Formula, Space group, Case, Theory, Remark, Result
Th3P4-type As4Pa3, -, "Sb(As) defect, substituted fraction x = 1/16", HSE, -, DOS near EF (about ±0.4 eV) 0.935 states/eV per atom
Ti2Ni, I4/mcm, "neutral Ni-on-Ti antisite, 24-atom cell", r²SCAN+rVV10, -, DOS near EF (about ±0.4 eV) 1.254 states/eV per atom
La2Pt3Sn, P63/mmc, "Sb(Sn) defect, substituted fraction x = 1/6", HSE, -, DOS near EF (about ±0.4 eV) 0.518 states/eV per atom
CrMoPt2Ni12, Cmmm, -, GGA-PBEsol, -, DOS near EF (about ±0.4 eV) 1.419 states/eV per atom; spin polarization ratio near the Fermi energy 14.65 %; shear modulus (VRH average) 99.34 GPa; VRH Young's modulus 261.9 GPa; max. Γ phonon freq. (computed cell) 279.7 cm-1; largest atomic spin magnetic moment 1.555 Bohr magnetons
Ge2Mo5V, P-4m2, -, HSE, -, DOS near EF (about ±0.4 eV) 0.428 states/eV per atom
Ca2SrZn2, P4/mbm, "Mg(Zn) defect, substituted fraction x = 1/12", AM05, -, DOS near EF (about ±0.4 eV) 0.796 states/eV per atom
Mg2Ir2Al, Immm, -, GGA-PBEsol, -, DOS near EF (about ±0.4 eV) 0.409 states/eV per atom
MnPt3Si4Sr2, P-4m2, "Ga(Si) defect (site 3 of 3), Ga doping level: 25%", optB86b-vdW, -, DOS near EF (about ±0.4 eV) 0.552 states/eV per atom; spin polarization ratio near the Fermi energy -8.91 %; total spin magnetic moment of the cell 2.65 Bohr magnetons; largest atomic spin magnetic moment 2.933 Bohr magnetons
Si4CSn2Ge, P-4m2, -, rMS-RPBEl, -, DOS near EF (about ±0.4 eV) 0.210 states/eV per atom
AuF12Sb2, P-1, "neutral Cu(i) defect, 30-site supercell", rVV10, -, DOS near EF (about ±0.4 eV) 0.174 states/eV per atom; spin polarization ratio near the Fermi energy -57.98 %; total spin magnetic moment of the cell 1 Bohr magnetons; largest atomic spin magnetic moment 0.387 Bohr magnetons
Ag4Ba2InSn3, C222, "Ge(Sn) defect (5-fold site), substituted fraction x = 1/9", HISS, -, DOS near EF (about ±0.4 eV) 0.425 states/eV per atom
AlBa2In4Mg3, P-4m2, -, r²SCAN, -, DOS near EF (about ±0.4 eV) 0.412 states/eV per atom
In2S4Sc, Imma, "Ga(In) defect (4-fold site), substituted fraction x = 1/8", GGA-PBEsol, -, DOS near EF (about ±0.4 eV) 0.380 states/eV per atom
Mo7V, P4/mmm, "Ta(V) defect, substituted fraction x = 1/4", r²SCAN, -, DOS near EF (about ±0.4 eV) 0.516 states/eV per atom
AlCu3, P63/mmc, "neutral V(Cu) defect, 24-site supercell", HISS, doubtful, DOS near EF (about ±0.4 eV) 0.246 states/eV per atom
Ag4Cu5, P3m1, "Mg(Ag) defect (site 2 of 4), Mg doping level: 25%", r²SCAN, -, DOS near EF (about ±0.4 eV) 0.285 states/eV per atom